Calculated properties

## gaseous Si(CH2tBu)Cl3, name: trichloro(neopentyl)silane
G0W0@ωB97X-D3(BJ)//ωB97X-D3(BJ) results
binding energy of occupied level 1 counted down from the HOMO, degenerate levels counted once: 11.0 eV
binding energy of occupied level 2 counted down from the HOMO, degenerate levels counted once: 11.7 eV
binding energy of occupied level 3 counted down from the HOMO, degenerate levels counted once: 11.8 eV
binding energy of occupied level 4 counted down from the HOMO, degenerate levels counted once: 12.1 eV
binding energy of occupied level 5 counted down from the HOMO, degenerate levels counted once: 12.2 eV
binding energy of occupied level 6 counted down from the HOMO, degenerate levels counted once: 12.5 eV

## gaseous Sn(MeCp)2, name: bis(methylcyclopentadienyl)tin
G0W0@ωB97X-D3(BJ)//ωB97X-D3(BJ) results
binding energy of occupied level 1 counted down from the HOMO, degenerate levels counted once: 7.7 eV

## gaseous NbO(NH2)3, name: triamidooxoniobium
G0W0@ωB97X-D3(BJ)//ωB97X-D3(BJ) results
remark: not checked against measurements; a structure keeps a stray imaginary mode
binding energy of occupied level 1 counted down from the HOMO, degenerate levels counted once: 9.0 eV
binding energy of occupied level 2 counted down from the HOMO, degenerate levels counted once: 10.3 eV
binding energy of occupied level 3 counted down from the HOMO, degenerate levels counted once: 11.6 eV
binding energy of occupied level 4 counted down from the HOMO, degenerate levels counted once: 11.9 eV
binding energy of occupied level 5 counted down from the HOMO, degenerate levels counted once: 13.5 eV
binding energy of occupied level 6 counted down from the HOMO, degenerate levels counted once: 16.4 eV

## gaseous Co(O2CH)2, name: bis(formato)cobalt
G0W0@ωB97X-D3(BJ)//ωB97X-D3(BJ) results
remark: not checked against measurements
binding energy of occupied level 1 counted down from the HOMO, degenerate levels counted once: 10.9 eV
binding energy of occupied level 2 counted down from the HOMO, degenerate levels counted once: 11.1 eV
binding energy of occupied level 3 counted down from the HOMO, degenerate levels counted once: 11.3 eV
binding energy of occupied level 4 counted down from the HOMO, degenerate levels counted once: 11.8 eV
binding energy of occupied level 5 counted down from the HOMO, degenerate levels counted once: 11.9 eV
binding energy of occupied level 6 counted down from the HOMO, degenerate levels counted once: 12.0 eV

## gaseous Ga(OAc)2, name: bis(acetato)gallium
G0W0@ωB97X-D3(BJ)//ωB97X-D3(BJ) results
remark: not checked against measurements
binding energy of occupied level 1 counted down from the HOMO, degenerate levels counted once: 8.2 eV
binding energy of occupied level 2 counted down from the HOMO, degenerate levels counted once: 11.0 eV
binding energy of occupied level 3 counted down from the HOMO, degenerate levels counted once: 11.3 eV
binding energy of occupied level 4 counted down from the HOMO, degenerate levels counted once: 11.5 eV
binding energy of occupied level 5 counted down from the HOMO, degenerate levels counted once: 11.7 eV
binding energy of occupied level 6 counted down from the HOMO, degenerate levels counted once: 12.0 eV

## gaseous MnCp(CO)(OH2), name: aqua(carbonyl)(cyclopentadienyl)manganese
G0W0@ωB97X-D3(BJ)//ωB97X-D3(BJ) results
remark: not checked against measurements; a ground state's spin is unsure
binding energy of occupied level 1 counted down from the HOMO, degenerate levels counted once: 5.9 eV
binding energy of occupied level 2 counted down from the HOMO, degenerate levels counted once: 7.2 eV
binding energy of occupied level 3 counted down from the HOMO, degenerate levels counted once: 7.6 eV
binding energy of occupied level 4 counted down from the HOMO, degenerate levels counted once: 8.5 eV
binding energy of occupied level 5 counted down from the HOMO, degenerate levels counted once: 9.5 eV
binding energy of occupied level 6 counted down from the HOMO, degenerate levels counted once: 9.8 eV

## gaseous HNO, name: nitroxyl
G0W0@ωB97X-D3(BJ)//ωB97X-D3(BJ) results
binding energy of occupied level 1 counted down from the HOMO, degenerate levels counted once: 10.5 eV
binding energy of occupied level 2 counted down from the HOMO, degenerate levels counted once: 16.5 eV
binding energy of occupied level 3 counted down from the HOMO, degenerate levels counted once: 18.8 eV

## gaseous HfCl(NH3), name: amminechlorohafnium
G0W0@ωB97X-D3(BJ)//ωB97X-D3(BJ) results
remark: not checked against measurements
binding energy of occupied level 1 counted down from the HOMO, degenerate levels counted once: 5.6 eV
binding energy of occupied level 2 counted down from the HOMO, degenerate levels counted once: 5.9 eV
binding energy of occupied level 3 counted down from the HOMO, degenerate levels counted once: 6.6 eV
binding energy of occupied level 4 counted down from the HOMO, degenerate levels counted once: 10.9 eV
binding energy of occupied level 5 counted down from the HOMO, degenerate levels counted once: 11.7 eV
binding energy of occupied level 6 counted down from the HOMO, degenerate levels counted once: 14.7 eV